Simulation summary

With DFT (r2SCAN), we obtain for SnSiSe4 in F-43m a density of states within about 0.2 eV of the Fermi level of 1.353 states/eV per atom.
With WC, we obtain for W4Ta3 in I4mm a density of states within about 0.2 eV of the Fermi level of 0.753 states/eV per atom.
Calculations on CoRuGeSi in P4mm (-2% biaxial strain parallel to (110)) with DFT (r2SCAN) yield a density of states within about 0.2 eV of the Fermi level of 0.562 states/eV per atom, a mean Fermi velocity of 2.792 10⁵ m/s, an energy relative to the unstrained cell of 14.92 meV/atom and a mean in-plane stress, positive in tension of -9.720 GPa.
With DFT (LDA), we obtain for IrNiSi2 in P4mm a density of states within about 0.2 eV of the Fermi level of 0.402 states/eV per atom and a mean Fermi velocity of 4.363 10⁵ m/s.
Calculations on TiMo in Cmmm with DFT (PBEsol) yield a density of states within about 0.2 eV of the Fermi level of 1.186 states/eV per atom and a mean Fermi velocity of 4.473 10⁵ m/s.
Calculations on Au3Ag2 in P-3m1 (on the lattice of Au3In2) with DFT (r2SCAN) yield a density of states within about 0.2 eV of the Fermi level of 0.269 states/eV per atom.
With DFT (PBE), we obtain for TbTe in P-6m2 a density of states within about 0.2 eV of the Fermi level of 3.295 states/eV per atom, a mean Fermi velocity of 0.714 10⁵ m/s, a spin polarisation near the Fermi level of -66.31 % and a largest spin moment on one atom of 5.698 μB.
With DFT (r2SCAN), we obtain for Al2AsSb in P4/mmm a density of states within about 0.2 eV of the Fermi level of 0.499 states/eV per atom.
Calculations on HfZrMo2N4 in Pmm2 with WC yield a density of states within about 0.2 eV of the Fermi level of 0.313 states/eV per atom.
Calculations on face-centered cubic Pd with revPBE yield a density of states within about 0.2 eV of the Fermi level of 2.108 states/eV per atom, a mean Fermi velocity of 2.936 10⁵ m/s, a Drude plasma energy (mean over directions) of 7.432 eV and a resistivity times mean free path, ρλ (mean over directions) of 4.142 10⁻¹⁶ Ω m². In the lab, it shows a plasma energy of 6.5 eV (crystalline, Drude fit).
Calculations on L12 ScIn3 with DFT (r2SCAN) (remark: doubtful) yield a density of states within about 0.2 eV of the Fermi level of 0.482 states/eV per atom and a mean Fermi velocity of 6.048 10⁵ m/s.
With DFT (LDA), we obtain for FeCoNiAl in P4mm (+1.5% [100]/[001] shear strain) a density of states within about 0.2 eV of the Fermi level of 0.873 states/eV per atom, a mean Fermi velocity of 2.483 10⁵ m/s, a spin polarisation near the Fermi level of -58.41 % and a largest spin moment on one atom of 2.913 μB.
With DFT (r2SCAN), we obtain for PbSi2CGe2 in P3m1 (in the HfSi2CGe2 lattice) a density of states within about 0.2 eV of the Fermi level of 0.246 states/eV per atom.
Calculations on SbGaSe2Te in C2/m with DFT (LDA) yield a density of states within about 0.2 eV of the Fermi level of 0.308 states/eV per atom.
Calculations on L12 Au3Ni in Pm-3m with WC (remark: doubtful) yield a density of states within about 0.2 eV of the Fermi level of 0.564 states/eV per atom.
With DFT (PBE), we obtain for KLaSi4 in Pmmm (+3% biaxial strain in the (100) plane, other dimensions held) a density of states within about 0.2 eV of the Fermi level of 0.419 states/eV per atom and a mean in-plane stress, positive in tension of 2.010 GPa.